Simulation summary

crystal  case  functional  remark  result
clean (-111) surface of monoclinic HfO2  one impact of a neutral 50 eV Xe atom, perpendicular incidence, aimed 0.1 Å off the highest Hf atom, path 1.69 Å from O (at the top) and 0.10 Å from Hf (0.9 Å below the top), substrate at 0 K, depths from the host's highest atom, positive downward, negative above  r2SCAN molecular dynamics  one trajectory, not a mean  slab kinetic energy at 460.1 fs 13.31 eV
α-quartz SiO2(0001) slab carrying 9.7 geminal silanols per nm², onto which 5.6 HCl per nm² were placed  one impact of a neutral 25 eV Ar atom, incident along the normal, on a line that passes 1.41 Å from Cl 2.6 Å above the top and 1.92 Å from H 2.7 Å above the top, slab at 0 K, depths below the host's highest atom, negative above it  r2SCAN molecular dynamics  the total energy wasn't well conserved; one trajectory, not a mean  slab kinetic energy at 508.1 fs 3.50 eV
Br-passivated 2×1 Si(100) surface with each dimer atom capped by a single Br  one impact of a neutral 25 eV F atom, normal-incidence trajectory, lateral offset 0.93 Å from Br (2.1 Å above top) and 0.70 Å from Si (at top), T = 0 K, depths from the top host atom (positive into the slab)  r2SCAN molecular dynamics  one trajectory, not a mean  slab kinetic energy at 561.2 fs 6.30 eV
unterminated amorphous Al2O3  one impact of a neutral 25 eV Ar atom, normal incidence, aimed at a point 0.1 Å from the middle of the widest gap between the top atoms, trajectory passing 0.60 Å from O 1.6 Å below the top and 1.78 Å from Al 1.7 Å below the top, slab at 0 K, depth measured down from the host's highest atom, negative above it  r2SCAN molecular dynamics  the total energy wasn't well conserved; one trajectory, not a mean; a learned potential made the glass  slab kinetic energy at 1.2 fs 0.00 eV; slab kinetic energy at 7.1 fs 0.00 eV; slab kinetic energy at 13.1 fs 0.07 eV; slab kinetic energy at 19.6 fs 2.52 eV; slab kinetic energy at 21.2 fs 4.15 eV; slab kinetic energy at 29.7 fs 9.85 eV
unterminated amorphous InGaZnO4  one impact of a neutral 15 eV Ar atom, normal incidence, aimed at a point 0.1 Å from the middle of the widest gap between the top atoms, trajectory passing 1.13 Å from O 1.8 Å below the top and 1.83 Å from Zn 2.4 Å below the top, slab at 0 K, depth measured down from the host's highest atom, negative above it  r2SCAN molecular dynamics  the total energy wasn't well conserved; one trajectory, not a mean; a learned potential made the glass  slab kinetic energy at 58 fs 3.26 eV; slab kinetic energy at 87.4 fs 4.63 eV; slab kinetic energy at 165.4 fs 4.51 eV; slab kinetic energy at 228.4 fs 4.45 eV; slab kinetic energy at 270.4 fs 3.98 eV; slab kinetic energy at 312.4 fs 4.35 eV
free-standing single-layer hexagonal BN  one impact of a neutral 25 eV Ar atom, vertical incidence, aimed 0.1 Å from the highest B, line passing 0.10 Å from an B and 1.38 Å from an N, both at z = 0 (the top), slab 0 K, depth below the host's top atom, negative above  r2SCAN molecular dynamics  one trajectory, not a mean  slab kinetic energy at 72.9 fs 14.76 eV; slab kinetic energy at 107.4 fs 10.61 eV; slab kinetic energy at 149.3 fs 12.87 eV; slab kinetic energy at 191.2 fs 10.61 eV
pristine W(110)  one impact of a neutral 5 eV H atom, incidence along the surface normal, impact parameter 0.87 Å with respect to first-layer W and 0.84 Å with respect to W at 2.1 Å depth, surface temperature 0 K, depth counted downward from the top host atom  r2SCAN molecular dynamics  one trajectory, not a mean; leaves out the loss to the electrons, which may be larger  slab kinetic energy at 81.6 fs 0.02 eV
clean Cu(111) dosed with 9.1 Cl atoms per nm²  one impact of a neutral 15 eV Ar atom, normally incident, offset 0.1 Å from the centre of the widest interatomic gap at the top, straight-line path 0.09 Å from one Cu 0.5 Å below the top and 1.39 Å from a second Cu 2.5 Å below the top, T_s = 0 K, depth positive into the host from its highest atom, negative above  r2SCAN molecular dynamics  one trajectory, not a mean  slab kinetic energy at 79.6 fs 6.02 eV; slab kinetic energy at 98.3 fs 6.40 eV; slab kinetic energy at 116.6 fs 5.38 eV; slab kinetic energy at 134.8 fs 4.34 eV; slab kinetic energy at 175 fs 3.88 eV